Relaxed structures from a DFT study of Al on Si's site near the interface of Si3N4 on the polar faces of Al0.25Ga0.75N

They can include metastable forms and reference structures, such as a clean host or a free molecule. Learned potentials proposed many of the starting structures, and made any amorphous part.

A periodic cell (Al41Ga110H42N292Si99, charge -1), relaxed in HSE06:
584
Lattice="11.0371 11.4701 0 -11.9201 11.4701 0 -0.3003 -0.2072 23.7841" pbc="T T T"
H -4.182 10.315 0.017
H 7.293 10.32 0.018
N 0.039 6.632 0.533
N -1.721 12.675 0.474
N 9.757 12.673 0.472
N -0.402 18.105 0.533
N -2.304 4.411 0.677
N -2.747 15.882 0.676
N 0.751 3.524 0.834
N 2.123 8.902 0.843
N -0.915 9.684 0.824
N -7.173 11.077 0.766
N 4.308 11.077 0.772
N -4.927 13.452 0.798
N 6.551 13.453 0.801
N -8.088 14.187 0.827
N 3.391 14.188 0.833
N 0.31 14.997 0.836
N -5.829 16.499 0.761
N 5.652 16.501 0.769
N 1.682 20.372 0.844
N -1.357 21.153 0.826
N -3.173 7.375 0.918
N -6.234 8.044 0.914
N 5.245 8.043 0.911
N -3.614 18.845 0.917
N 3.1 5.808 0.96
N -4.007 10.422 1.004
N 7.472 10.423 1.004
N -10.284 11.887 0.956
N 1.195 11.888 0.955
N 2.66 17.279 0.963
Ga -3.176 13.971 1.242
Ga 8.303 13.97 1.243
Ga -1.338 7.86 1.332
Al -2.227 10.972 1.317
Al 9.252 10.972 1.317
Ga -1.779 19.33 1.333
Al 0.406 1.68 1.354
Ga -0.526 4.874 1.392
Ga -3.642 5.576 1.444
Al 4.764 6.269 1.45
Ga 1.787 7.052 1.372
Al 0.839 10.192 1.421
Ga -5.381 11.745 1.419
Ga 6.097 11.746 1.422
Ga -8.556 12.365 1.431
Ga 2.922 12.366 1.433
Al -0.035 13.152 1.355
Ga -6.232 14.662 1.393
Ga 5.246 14.664 1.397
Ga -0.969 16.345 1.393
Ga -4.086 17.045 1.44
Ga 1.346 18.523 1.374
Al 0.398 21.661 1.422
Ga 2.58 4.095 1.454
Ga -4.49 8.633 1.544
Ga 6.988 8.633 1.541
Ga -7.577 9.332 1.494
Ga 3.901 9.33 1.493
Ga 2.138 15.567 1.458
Al 4.323 17.741 1.455
N -2.251 10.938 3.232
N 9.228 10.938 3.234
N -3.128 13.986 3.249
N 0.357 1.757 3.27
N -2.686 2.516 3.251
N -0.515 4.846 3.305
N -1.377 7.842 3.291
N 0.861 10.076 3.326
N -0.084 13.228 3.27
N -0.957 16.318 3.305
N -1.818 19.312 3.292
N 0.42 21.546 3.328
N 2.575 4.053 3.399
N -3.652 5.548 3.367
N -6.652 6.33 3.375
N 4.827 6.328 3.369
N 1.732 7.112 3.367
N 6.949 8.614 3.448
N -7.581 9.322 3.418
N 3.898 9.321 3.417
N -5.393 11.675 3.366
N 6.086 11.676 3.369
N -8.426 12.425 3.378
N 3.052 12.426 3.379
N -6.258 14.791 3.352
N 5.22 14.793 3.356
N 2.133 15.526 3.404
N -4.094 17.018 3.363
N 1.291 18.583 3.37
N -4.53 8.614 3.451
Al 3.042 5.828 3.914
Ga -0.933 9.648 3.93
Ga -10.233 11.917 3.915
Ga 1.245 11.917 3.915
Ga -1.822 12.713 3.94
Ga 9.656 12.713 3.941
Ga -4.922 13.483 3.926
Ga 6.556 13.484 3.927
Al 2.6 17.3 3.92
Ga -1.374 21.117 3.93
Ga 0.803 3.521 3.962
Ga -2.276 4.287 3.951
Ga -0.035 6.608 3.99
Ga -3.148 7.343 3.98
Al -6.262 8.079 4.016
Al 5.216 8.077 4.01
Al 2.138 8.853 3.994
Ga -4.025 10.436 3.97
Ga 7.453 10.435 3.969
Ga -7.133 11.144 4.034
Ga 4.345 11.144 4.032
Ga -8.016 14.225 3.986
Ga 3.462 14.226 3.988
Ga 0.361 14.991 3.964
Ga -2.717 15.756 3.95
Al -5.831 16.524 3.972
Al 5.648 16.526 3.975
Ga -0.475 18.078 3.992
Ga -3.59 18.811 3.976
Al 1.698 20.324 3.997
N 3 5.838 5.839
N 2.558 17.311 5.847
N -1.383 1.225 5.892
N 0.774 3.542 5.915
N -2.228 4.298 5.899
N -0.034 6.556 5.937
N -3.144 7.359 5.913
N -6.285 8.128 5.893
N 5.194 8.125 5.887
N -9.313 8.85 5.896
N 2.164 8.848 5.893
N -0.945 9.649 5.877
N -4.056 10.454 5.918
N 7.423 10.453 5.919
N -10.226 11.929 5.887
N 1.252 11.929 5.886
N -1.823 12.695 5.889
N -4.931 13.425 5.896
N 6.546 13.426 5.899
N -8.024 14.217 5.925
N 3.454 14.219 5.927
N 0.333 15.013 5.917
N -2.668 15.767 5.898
N -5.812 16.509 5.855
N 5.666 16.511 5.859
N -0.473 18.027 5.94
N -3.584 18.827 5.911
N -1.385 21.119 5.88
N -7.109 11.127 5.982
N 4.369 11.128 5.979
Ga -2.718 2.497 6.514
Ga 2.57 4.048 6.519
Al -0.497 4.799 6.522
Ga -3.605 5.557 6.5
Ga -6.705 6.319 6.517
Ga 4.774 6.316 6.511
Al 1.721 7.087 6.482
Ga -1.366 7.874 6.537
Ga -4.502 8.645 6.511
Ga 6.976 8.641 6.503
Al -7.583 9.363 6.524
Al 3.896 9.362 6.516
Ga -10.647 10.143 6.546
Ga 0.829 10.144 6.547
Ga -2.268 10.915 6.547
Ga 9.21 10.914 6.543
Al -5.37 11.681 6.535
Al 6.105 11.681 6.531
Ga -3.157 13.964 6.516
Ga -6.25 14.724 6.533
Ga 5.226 14.727 6.534
Ga 2.127 15.519 6.522
Al -0.938 16.268 6.524
Ga -4.046 17.024 6.497
Al 1.281 18.561 6.491
Ga -1.807 19.341 6.534
Ga 0.384 1.736 6.555
Ga -8.466 12.432 6.563
Ga 3.011 12.432 6.561
Ga -0.058 13.205 6.558
N -0.49 4.785 8.416
N -3.652 5.551 8.434
N 1.724 7.08 8.366
N 6.946 8.622 8.444
N -7.556 9.325 8.412
N 3.927 9.324 8.4
N -5.382 11.683 8.434
N 6.094 11.682 8.434
N -0.929 16.257 8.416
N -4.093 17.019 8.43
N 1.285 18.562 8.38
N 0.414 1.697 8.522
N -2.724 2.498 8.454
N 2.611 4 8.477
N -6.652 6.312 8.475
N 4.827 6.309 8.468
N -1.373 7.91 8.474
N -4.532 8.626 8.451
N -10.634 10.185 8.514
N 0.844 10.185 8.511
N -2.269 10.912 8.49
N 9.21 10.911 8.493
N -8.498 12.466 8.52
N 2.984 12.467 8.519
N -0.026 13.167 8.522
N -3.162 13.966 8.454
N -6.289 14.748 8.488
N 5.189 14.751 8.491
N 2.17 15.474 8.48
N -1.815 19.377 8.472
Ga -2.281 4.307 9.031
Ga -0.041 6.601 9.023
Ga -3.164 7.359 9.021
Al -6.254 8.088 9.032
Al 5.222 8.083 9.024
Ga -2.722 15.772 9.031
Ga -0.48 18.068 9.026
Ga -3.607 18.824 9.016
Ga -1.393 1.232 9.109
Ga 0.843 3.512 9.13
Al -5.373 5.03 9.055
Ga 3.021 5.808 9.087
Ga 2.155 8.844 9.088
Ga -9.323 8.854 9.109
Ga -4.047 10.41 9.105
Ga 7.424 10.404 9.086
Ga -7.164 11.132 9.069
Ga 4.308 11.126 9.063
Ga -1.834 12.696 9.126
Ga -4.937 13.463 9.1
Ga 6.536 13.464 9.094
Al -8.022 14.222 9.103
Al 3.454 14.223 9.104
Ga 0.4 14.98 9.132
Al -5.814 16.496 9.051
Ga 2.58 17.281 9.093
Ga -0.925 9.699 9.209
Al -10.205 11.919 9.161
Al 1.276 11.918 9.161
Ga -1.362 21.159 9.19
N -5.352 4.996 10.948
N -0.023 6.633 10.944
N -3.135 7.377 10.927
N -6.269 8.08 10.918
N 5.213 8.076 10.908
N -2.726 15.778 10.95
N -5.792 16.462 10.941
N -0.46 18.108 10.948
N -3.578 18.846 10.921
N -2.287 4.307 10.954
N 2.966 5.827 11.032
N 2.187 8.773 11.029
N 7.426 10.406 11.048
N -7.216 11.045 11.002
N 4.263 11.036 11.002
N -8.018 14.227 10.999
N 3.459 14.23 11.002
N 2.522 17.308 11.039
N -1.416 1.291 11.051
N 0.817 3.491 11.124
N -9.302 8.803 11.076
N -4.049 10.41 11.056
N -10.246 11.914 11.073
N 1.25 11.915 11.072
N -1.847 12.76 11.056
N -4.882 13.446 11.066
N 6.592 13.444 11.064
N 0.379 14.965 11.123
N -0.927 9.758 11.21
N -1.367 21.22 11.207
Ga -0.513 4.861 11.525
Ga -0.956 16.329 11.53
Al 0.351 1.702 11.641
Al -2.698 2.575 11.58
Ga -3.619 5.62 11.585
Ga -6.697 6.269 11.561
Ga 4.783 6.263 11.556
Ga -1.377 7.909 11.602
Ga -4.494 8.6 11.564
Ga 6.979 8.587 11.563
Al 3.915 9.248 11.598
Al -7.551 9.265 11.601
Ga -5.453 11.634 11.618
Ga 6.015 11.629 11.595
Al -0.085 13.168 11.641
Al -3.128 14.037 11.592
Ga -6.252 14.689 11.633
Ga 5.222 14.694 11.633
Ga -4.059 17.082 11.581
Ga -1.825 19.364 11.603
Al 1.667 7.06 11.663
Ga -8.456 12.426 11.706
Ga 3.026 12.423 11.704
Al 1.226 18.539 11.676
Ga 2.606 4.047 11.781
Ga 0.957 10.091 11.842
Ga 9.126 11.022 11.753
Ga 2.159 15.522 11.785
Ga -10.539 10.115 11.861
Ga -2.362 11.044 11.873
H 0.236 1.504 13.221
H -0.165 12.984 13.221
H -8.323 12.572 13.279
H 3.285 12.605 13.287
N -2.544 2.943 13.386
N -4.503 8.267 13.45
N -5.882 11.482 13.439
N 5.645 11.491 13.427
N -2.969 14.427 13.389
N -1.132 16.682 13.448
N -0.687 5.192 13.453
N -3.401 5.768 13.5
N -6.473 6.099 13.459
N 5.022 6.085 13.451
N 1.393 7.127 13.54
N -1.486 7.811 13.498
N 6.981 8.275 13.451
N 4.084 8.655 13.535
N -3.845 17.244 13.491
N 0.947 18.628 13.548
N -1.931 19.292 13.496
N -7.424 8.686 13.553
N 2.949 4.274 13.658
N 1.661 9.809 13.663
N -2.962 11.523 13.724
N -6.353 14.6 13.737
N 5.122 14.607 13.734
N 2.504 15.746 13.663
N -9.911 9.833 13.814
N 8.569 11.475 13.811
H -0.021 4.529 13.873
Si -2.329 4.563 13.93
H -7.209 9.623 13.932
H 4.275 9.593 13.919
H -5.38 14.852 13.947
Si -2.774 16.039 13.933
H -0.47 16.016 13.882
Si -3.084 7.412 14.005
Si -5.993 7.61 14.041
Si 5.495 7.597 14.038
H 6.092 14.854 13.952
Si -3.526 18.882 14.004
Si -0.211 6.834 14.111
Si -0.662 18.312 14.111
Si -7.368 16.111 14.214
Si 4.102 16.119 14.22
H 0.45 2.649 14.308
Si 2.386 8.354 14.263
H 0 14.142 14.312
Si 1.94 19.82 14.312
H 9.307 10.982 14.361
Si -4.501 11.2 14.438
Si 6.943 11.196 14.491
Si -6.279 12.818 14.479
Si 5.141 12.817 14.455
Si -3.06 13.131 14.508
Si 8.389 13.196 14.572
N 0.553 3.389 15.011
Al 0.951 10.627 15.021
N 0.092 14.905 14.992
Si 2.173 3.908 15.124
H -1.728 10.475 15.108
Si -10.579 10.609 15.11
Si 1.721 15.377 15.129
N -4.652 12.859 15.157
N 6.808 12.86 15.151
N -10.393 12.28 15.385
N 1.029 12.372 15.444
N -1.246 22.127 15.533
N -2.276 4.318 15.598
N -0.854 10.661 15.588
N -2.724 15.819 15.602
N -3.008 7.879 15.711
N -8.557 14.221 15.716
N 2.922 14.223 15.72
N -3.462 19.332 15.713
N -1.382 1.84 15.768
N -5.787 7.656 15.753
N 5.683 7.653 15.753
N -4.89 10.191 15.766
N 6.575 10.183 15.79
N -7.261 11.958 15.784
N 4.196 11.952 15.776
N -1.832 13.318 15.763
N -0.39 6.792 15.867
N -7.223 16.31 15.947
N -0.831 18.266 15.866
Si -0.863 3.461 16.026
N -8.67 8.053 16.004
N 2.799 8.074 15.981
Si -1.325 14.939 16.015
N 4.258 16.31 15.953
Si -0.097 0.813 16.134
Si -8.894 12.658 16.147
H -2.434 5.112 16.202
Si -0.537 12.324 16.162
Si 2.539 12.669 16.169
H -2.861 16.62 16.199
N 1.941 5.257 16.253
Si -4.448 8.61 16.278
Si 7.024 8.593 16.288
N 1.501 16.729 16.261
Si -7.104 7.937 16.744
Si 4.354 7.942 16.729
N -10.194 10.028 16.748
Si -2.118 19.06 16.745
Si -1.671 7.592 16.751
N 1.296 10.076 16.811
Si -6.2 10.875 16.76
Si 5.25 10.872 16.774
Si -7.389 14.822 16.844
Si 4.087 14.819 16.848
H -5.507 13.536 16.919
H 5.962 13.526 16.924
Si 0.489 5.758 17.005
Si 0.042 17.222 17.004
Si 3.435 5.402 17.051
Si 2.995 16.871 17.058
Si -0.321 10.212 17.204
Si -0.806 21.675 17.15
Si -8.964 9.17 17.441
N -7.232 9.584 17.374
N 4.241 9.577 17.387
N -0.415 4.22 17.468
Si 2.5 9.179 17.45
N -0.864 15.687 17.465
N -6.228 13.842 17.581
N 5.247 13.839 17.585
H -4.669 6.058 17.695
H -5.116 17.533 17.698
N -1.177 8.925 17.795
N -9.333 12.837 17.792
N 2.179 12.834 17.83
N -1.622 20.392 17.788
N -0.147 0.32 17.86
N -2.079 6.441 17.944
N 4.038 6.715 17.944
N -0.59 11.803 17.883
N -2.523 17.913 17.943
N -4.399 8.779 18
N 7.081 8.774 18.005
N -5.073 11.598 18.03
N 6.397 11.597 18.031
N 3.61 18.182 17.952
N 3.494 4.017 18.064
N 3.058 15.488 18.073
H -9.893 12.102 18.194
H 1.611 12.098 18.219
N 0.602 6.751 18.442
N 0.157 18.221 18.44
H -3.157 13.615 18.483
H 8.303 13.621 18.521
Si -3.549 6.003 18.649
Si -3.993 17.473 18.648
Si -4.112 10.369 18.728
Si 7.362 10.367 18.726
Si -9.251 14.212 18.796
Si 2.233 14.217 18.813
Si -1.418 3.898 18.905
Si -1.863 15.367 18.904
N -1.831 2.216 18.98
Si -6.009 12.758 19.002
Si 5.466 12.757 19.009
N -2.281 13.687 18.994
N -3.125 4.439 19.2
Si -0.911 6.521 19.228
N 2.123 8.84 19.205
N -9.37 8.852 19.181
N -3.569 15.911 19.197
Si -1.357 17.991 19.226
Si -1.117 0.691 19.274
Si -1.562 12.164 19.285
N -2.507 10.678 19.365
N 8.972 10.679 19.353
Si -1.377 9.303 19.493
Si -1.815 20.775 19.485
Si -4.981 8.134 19.561
Si 6.497 8.132 19.564
Si 4.266 6.289 19.663
Si 3.827 17.758 19.67
N 1.292 3.038 19.823
Si 1.604 7.27 19.791
N -6.94 11.419 19.808
N 4.538 11.422 19.818
N 0.85 14.511 19.83
Si 1.158 18.743 19.782
N -0.55 4.986 19.934
N -0.995 16.457 19.933
N -8.121 13.781 19.991
N 3.354 13.788 20.017
N -6.5 16.387 20.027
N 4.98 16.388 20.037
N 2.559 5.863 20.129
N -3.984 6.871 20.098
N -6.586 7.935 20.118
N 4.892 7.932 20.119
N 2.117 17.341 20.128
N -4.425 18.34 20.1
N -1.584 7.779 20.174
N -4.843 9.761 20.167
N 6.636 9.761 20.168
N -5.53 13.964 20.222
N 5.951 13.966 20.226
N -2.025 19.253 20.17
Si -4.377 4.066 20.293
Si -4.819 15.533 20.289
N -0.026 9.895 20.438
Si -9.76 10.069 20.419
Si 1.721 10.064 20.427
N -9.782 11.795 20.359
N 1.697 11.791 20.376
N -0.469 21.367 20.435
Si 1.123 4.665 20.467
Si 0.677 16.137 20.468
Si -6.695 9.75 20.646
Si -7.03 14.848 20.609
Si 4.453 14.85 20.623
Si 4.782 9.749 20.651
Si -8.15 12.214 20.651
Si 3.329 12.215 20.662
Si 1.127 1.606 20.902
H -0.381 10.711 20.949
Si 0.686 13.076 20.909
N -0.491 0.941 20.997
N -0.933 12.411 21.006
H -0.825 22.178 20.951
Si -2.792 7.379 21.319
Si -3.232 18.851 21.317
H -0.296 19.698 21.348
N 0.693 7.366 21.405
H 0.149 8.226 21.353
N 0.251 18.84 21.4
N -8.338 9.895 21.514
N 3.144 9.894 21.525
Si -4.218 10.096 21.764
Si 7.261 10.096 21.765
N -4.132 4.329 22.035
N -3.547 11.75 22.024
N 7.933 11.751 22.019
N -4.574 15.797 22.031
N 0.769 4.832 22.182
N -1.938 6.033 22.215
N -3.284 8.746 22.176
N 8.199 8.748 22.176
N 0.328 16.305 22.183
N -2.379 17.506 22.214
N -5.948 10.155 22.251
N 5.534 10.155 22.255
H -4.352 12.296 22.346
H 7.127 12.299 22.336
N -7.854 12.415 22.33
N 3.629 12.416 22.34
N -7.411 15.119 22.268
N 4.072 15.122 22.281
Si -1.667 1.258 22.374
N 1.666 2.301 22.393
N -1.372 3.037 22.383
H -6.009 6.148 22.401
H 5.465 6.144 22.394
Si -2.109 12.729 22.378
N 1.226 13.774 22.398
N -1.813 14.509 22.385
Si -0.172 6.241 22.492
Si -0.613 17.715 22.492
Si -2.522 4.409 22.688
Si -2.964 15.88 22.686
Si -7.428 10.832 22.8
Si 4.054 10.832 22.805
Si -6.157 16.223 22.79
Si 5.325 16.227 22.798
Si 0.367 3.352 22.894
Si -8.499 13.887 22.89
Si 2.981 13.889 22.896
Si -0.074 14.825 22.896
H 1.892 8.683 23.607
H -1.264 9.459 23.586
H 1.45 20.153 23.608
H -1.706 20.928 23.588
H -3.527 7.33 23.693
H -6.504 7.886 23.679
H 4.974 7.888 23.676
H -3.966 18.8 23.692
